Computed values

1. gaseous RhF(OH)⁺, triplet, cation of: fluoro(hydroxo)rhodium: r2SCAN-D4//ωB97X-D3(BJ) electronic energy difference E(quintet) − E(triplet) 0.04 eV
2. gaseous Ru(OAc)⁺, triplet, cation of: (acetato)ruthenium: r2SCAN-D4//ωB97X-D3(BJ) electronic energy difference E(quintet) − E(triplet) 0.30 eV
3. gaseous Nb(NMe2)2⁻, triplet, anion of: bis(dimethylamido)niobium: B2GP-PLYP-D3(BJ)//ωB97X-D3(BJ) (remark: spin-contaminated) electronic energy difference E(quintet) − E(triplet) 0.20 eV
4. gaseous V(OMe)2⁻, triplet, anion of: dimethoxovanadium: ωB97M-V//ωB97X-D3(BJ) electronic energy difference E(quintet) − E(triplet) 0.53 eV